DFT results

* an O vacancy near the interface of amorphous Al2O3 on amorphous InGaZn4O7, 2.6 Å into the amorphous InGaZn4O7 from interface 2, at a site bonded to 3 In: HSE (remark: one site in one model; shallow levels aren't counted; a lower structure may be missing) stable charge state at the VBM of amorphous InGaZn4O7 2 e, equilibrium charge state at E_F = E_C in a-InGaZn4O7 0.00 e